Computed values

At the r2SCAN meta-GGA level, Pb_Sn[0] in tetragonal Sn2Pb3SSe4 (I4/mmm) (30 atoms/cell) (remark: doubtful: the cell, or its vacuum, may be too small for this result) shows an average nearest-neighbor outward relaxation at the defect site of 0.042 Å.